Simulation summary

A vacant O site next to substitutional La on the Zr site in ordered Hf0.5Zr0.5O2 (Pc, No. 7) (ordered phase of the alloy, minimum-energy defect configuration at each q) was studied in r²SCAN (remark: the supercell may bias an open shell's anisotropy; not checked against measurements), where its lowest principal value of the elastic dipole (positive if it expands the crystal) (charge 0) equals 8.7 eV, its middle principal value of the elastic dipole (positive if it expands the crystal) (charge 0) equals 11.3 eV and its highest principal value of the elastic dipole (positive if it expands the crystal) (charge 0) equals 12.6 eV.
Within HSE, substitutional B on the Si site next to substitutional Al on the Si site in hafnium orthosilicate (HfSiO4) (I4_1/amd, No. 141) (most stable geometry for each charge state) (remark: not checked against measurements) is found to have a lowest principal value of the elastic dipole (positive if it expands the crystal) (charge 0) of -2.4 eV, a middle principal value of the elastic dipole (positive if it expands the crystal) (charge 0) of 9.8 eV and a highest principal value of the elastic dipole (positive if it expands the crystal) (charge 0) of 10.2 eV.
Within DD-r2SCAN, substitutional Ti on the Hf site next to substitutional Ba on the Hf site in monoclinic hafnium dioxide (P2_1/c, No. 14) (most stable geometry for each charge state) (remark: the supercell may bias an open shell's anisotropy; not checked against measurements) is found to have a lowest principal value of the elastic dipole (positive if it expands the crystal) (charge -3, Fermi level at the valence band top) of 18.3 eV, a middle principal value of the elastic dipole (positive if it expands the crystal) (charge -3, Fermi level at the valence band top) of 22.9 eV and a highest principal value of the elastic dipole (positive if it expands the crystal) (charge -3, Fermi level at the valence band top) of 45.9 eV.
Substitutional Be on the Ta site in cubic tantalum monocarbide was studied in r²SCAN (remark: not checked against measurements), where its lowest principal value of the elastic dipole (positive if it expands the crystal) equals -6.9 eV, its middle principal value of the elastic dipole (positive if it expands the crystal) equals -6.9 eV and its highest principal value of the elastic dipole (positive if it expands the crystal) equals -2.7 eV.
Within r²SCAN, substitutional Fe on the Ga site next to substitutional F on the N site in gallium(III) nitride (GaN) (most stable geometry for each charge state) (remark: not checked against measurements) is found to have a lowest principal value of the elastic dipole (positive if it expands the crystal) (charge +1, Fermi level at the valence band top) of 6.5 eV, a middle principal value of the elastic dipole (positive if it expands the crystal) (charge +1, Fermi level at the valence band top) of 10.0 eV and a highest principal value of the elastic dipole (positive if it expands the crystal) (charge +1, Fermi level at the valence band top) of 11.5 eV.
Within HSE, substitutional Sn on the Si site next to substitutional B on the Si site in quartz (silicon dioxide) (P3_221, No. 154) (most stable geometry for each charge state) (remark: not checked against measurements) is found to have a lowest principal value of the elastic dipole (positive if it expands the crystal) (charge -1, Fermi level at the valence band top) of -4.8 eV, a middle principal value of the elastic dipole (positive if it expands the crystal) (charge -1, Fermi level at the valence band top) of -1.3 eV and a highest principal value of the elastic dipole (positive if it expands the crystal) (charge -1, Fermi level at the valence band top) of 4.0 eV.
Within HSE, substitutional Ti on the Si site next to substitutional Cl on the C site in 4H-carborundum (P6_3mc, No. 186) (most stable geometry for each charge state) (remark: not checked against measurements) is found to have a lowest principal value of the elastic dipole (positive if it expands the crystal) (charge +3, Fermi level at the valence band top) of 1.1 eV, a middle principal value of the elastic dipole (positive if it expands the crystal) (charge +3, Fermi level at the valence band top) of 30.5 eV and a highest principal value of the elastic dipole (positive if it expands the crystal) (charge +3, Fermi level at the valence band top) of 30.5 eV.
Substitutional P on the Si site next to substitutional F on the O site in sinoite (disilicon dinitride oxide) (most stable geometry for each charge state) was studied in r²SCAN (remark: the supercell may bias an open shell's anisotropy; not checked against measurements), where its lowest principal value of the elastic dipole (positive if it expands the crystal) (charge +1, Fermi level at the valence band top) equals -0.6 eV, its middle principal value of the elastic dipole (positive if it expands the crystal) (charge +1, Fermi level at the valence band top) equals 1.8 eV and its highest principal value of the elastic dipole (positive if it expands the crystal) (charge +1, Fermi level at the valence band top) equals 5.7 eV.
Interstitial As in ZrSiO4 (I41/amd) (in the lowest form on its migration path) was studied in r²SCAN (remark: a rival form or path lies close; not checked against measurements), where its lowest principal value of the elastic dipole (positive if it expands the crystal) (charge +3, Fermi level at the valence band top) equals 12.0 eV, its middle principal value of the elastic dipole (positive if it expands the crystal) (charge +3, Fermi level at the valence band top) equals 24.9 eV and its highest principal value of the elastic dipole (positive if it expands the crystal) (charge +3, Fermi level at the valence band top) equals 31.0 eV.
Within r²SCAN, Te on As's site next to Zn on Ga's site in zinc-blende GaAs (F-43m) (in its lowest form at each charge) is found to have a lowest principal value of the elastic dipole (positive if it expands the crystal) (charge 0) of 4.6 eV, a middle principal value of the elastic dipole (positive if it expands the crystal) (charge 0) of 5.2 eV and a highest principal value of the elastic dipole (positive if it expands the crystal) (charge 0) of 5.2 eV.
Within DD-r2SCAN, substitutional Zn on the Al site next to substitutional Li on the Al site in aluminium nitride (AlN) (most stable geometry for each charge state) (remark: the spin is unsure; not checked against measurements) is found to have a lowest principal value of the elastic dipole (positive if it expands the crystal) (charge 0) of 8.3 eV, a middle principal value of the elastic dipole (positive if it expands the crystal) (charge 0) of 12.8 eV and a highest principal value of the elastic dipole (positive if it expands the crystal) (charge 0) of 13.5 eV.
A vacant Y site next to substitutional Al on the Y site in cubic yttrium(III) oxide (most stable geometry for each charge state) was studied in HSE (remark: not checked against measurements), where its lowest principal value of the elastic dipole (positive if it expands the crystal) (charge -3, Fermi level at the valence band top) equals -6.2 eV, its middle principal value of the elastic dipole (positive if it expands the crystal) (charge -3, Fermi level at the valence band top) equals 4.4 eV and its highest principal value of the elastic dipole (positive if it expands the crystal) (charge -3, Fermi level at the valence band top) equals 16.5 eV.
Within r²SCAN, substitutional Sn on the Ga site next to substitutional Li on the Ga site in β-gallia (most stable geometry for each charge state) (remark: the supercell may bias an open shell's anisotropy; not checked against measurements) is found to have a lowest principal value of the elastic dipole (positive if it expands the crystal) (charge +1, Fermi level at the valence band top) of 4.7 eV, a middle principal value of the elastic dipole (positive if it expands the crystal) (charge +1, Fermi level at the valence band top) of 9.1 eV and a highest principal value of the elastic dipole (positive if it expands the crystal) (charge +1, Fermi level at the valence band top) of 11.8 eV.
Within HSE, substitutional Ge on the Al site next to substitutional Ge on the Al site in corundum (aluminium oxide) (most stable geometry for each charge state) (remark: the pair may not be bound; not checked against measurements) is found to have a lowest principal value of the elastic dipole (positive if it expands the crystal) (charge +2, Fermi level at the valence band top) of 0.8 eV, a middle principal value of the elastic dipole (positive if it expands the crystal) (charge +2, Fermi level at the valence band top) of 1.1 eV and a highest principal value of the elastic dipole (positive if it expands the crystal) (charge +2, Fermi level at the valence band top) of 16.4 eV.
Within DD-r2SCAN, substitutional Sb on the Ge site next to substitutional As on the Ge site in rutile germanium oxide (most stable geometry for each charge state) (remark: the pair may not be bound; not checked against measurements) is found to have a lowest principal value of the elastic dipole (positive if it expands the crystal) (charge +2, Fermi level at the valence band top) of 7.3 eV, a middle principal value of the elastic dipole (positive if it expands the crystal) (charge +2, Fermi level at the valence band top) of 12.9 eV and a highest principal value of the elastic dipole (positive if it expands the crystal) (charge +2, Fermi level at the valence band top) of 12.9 eV.
Within r²SCAN, Ga on Si's site next to interstitial Cr in diamond cubic Si (Fd-3m) (in its lowest form at each charge) is found to have a lowest principal value of the elastic dipole (positive if it expands the crystal) (charge +1, Fermi level at the valence band top) of 3.3 eV, a middle principal value of the elastic dipole (positive if it expands the crystal) (charge +1, Fermi level at the valence band top) of 5.8 eV and a highest principal value of the elastic dipole (positive if it expands the crystal) (charge +1, Fermi level at the valence band top) of 8.4 eV.
Within DD-r2SCAN, a substitutional Sn atom next to a substitutional Be atom in diamond (carbon) (most stable geometry for each charge state) is found to have a lowest principal value of the elastic dipole (positive if it expands the crystal) (charge +1, Fermi level at the valence band top) of 23.7 eV, a middle principal value of the elastic dipole (positive if it expands the crystal) (charge +1, Fermi level at the valence band top) of 51.8 eV and a highest principal value of the elastic dipole (positive if it expands the crystal) (charge +1, Fermi level at the valence band top) of 60.2 eV.
Substitutional Ni on the Zn site in zinc telluride (ZnTe) (most stable geometry for each charge state) was studied in HSE (remark: not checked against measurements), where its lowest principal value of the elastic dipole (positive if it expands the crystal) (charge -1, Fermi level at the valence band top) equals -3.4 eV, its middle principal value of the elastic dipole (positive if it expands the crystal) (charge -1, Fermi level at the valence band top) equals -1.9 eV and its highest principal value of the elastic dipole (positive if it expands the crystal) (charge -1, Fermi level at the valence band top) equals -1.9 eV.
Within r²SCAN, P on In's site next to P on In's site in zinc-blende InP (F-43m) (in its lowest form at each charge) is found to have a lowest principal value of the elastic dipole (positive if it expands the crystal) (charge 0) of -19.6 eV, a middle principal value of the elastic dipole (positive if it expands the crystal) (charge 0) of -10.6 eV and a highest principal value of the elastic dipole (positive if it expands the crystal) (charge 0) of -0.9 eV.
Within r²SCAN, the Cr interstitial in boron nitride (BN) (F-43m, No. 216) (in the lowest-energy configuration along its migration path) (remark: not checked against measurements) is found to have a lowest principal value of the elastic dipole (positive if it expands the crystal) (charge +2, Fermi level at the valence band top) of 22.6 eV, a middle principal value of the elastic dipole (positive if it expands the crystal) (charge +2, Fermi level at the valence band top) of 36.9 eV and a highest principal value of the elastic dipole (positive if it expands the crystal) (charge +2, Fermi level at the valence band top) of 66.9 eV.
Ta on Ga's site in CuAu-I ordered InGaAs2 (P-4m2) (an ordered alloy, in its lowest form at each charge) was studied in r²SCAN (remark: not checked against measurements), where its lowest principal value of the elastic dipole (positive if it expands the crystal) (charge +2, Fermi level at the valence band top) equals 0.9 eV, its middle principal value of the elastic dipole (positive if it expands the crystal) (charge +2, Fermi level at the valence band top) equals 6.7 eV and its highest principal value of the elastic dipole (positive if it expands the crystal) (charge +2, Fermi level at the valence band top) equals 6.7 eV.
Within HSE, substitutional Tc on the Zn site in zinc(II) oxide (ZnO) (most stable geometry for each charge state) (remark: the spin is unsure; not checked against measurements) is found to have a lowest principal value of the elastic dipole (positive if it expands the crystal) (charge +2, Fermi level at the valence band top) of 6.2 eV, a middle principal value of the elastic dipole (positive if it expands the crystal) (charge +2, Fermi level at the valence band top) of 11.4 eV and a highest principal value of the elastic dipole (positive if it expands the crystal) (charge +2, Fermi level at the valence band top) of 12.1 eV.
Substitutional Si on the Zr site next to substitutional Al on the Zr site in m-zirconium oxide (most stable geometry for each charge state) was studied in HSE (remark: not checked against measurements), where its lowest principal value of the elastic dipole (positive if it expands the crystal) (charge -1, Fermi level at the valence band top) equals -19.6 eV, its middle principal value of the elastic dipole (positive if it expands the crystal) (charge -1, Fermi level at the valence band top) equals -7.2 eV and its highest principal value of the elastic dipole (positive if it expands the crystal) (charge -1, Fermi level at the valence band top) equals 2.6 eV.
Si on Al's site next to a vacancy of La in rhombohedral LaAlO3 (R-3c) (in its lowest form at each charge) was studied in HSEsol (remark: rough, as the host's stress is far from linear; not checked against measurements), where its lowest principal value of the elastic dipole (positive if it expands the crystal) (charge -2, Fermi level at the valence band top) equals -11.0 eV, its middle principal value of the elastic dipole (positive if it expands the crystal) (charge -2, Fermi level at the valence band top) equals -11.0 eV and its highest principal value of the elastic dipole (positive if it expands the crystal) (charge -2, Fermi level at the valence band top) equals -3.1 eV.